Cr3Si-type Nb₃Si, Co-for-Nb substitution, 1 out of 24 by HSE06 → substitutional energy 0.6 eV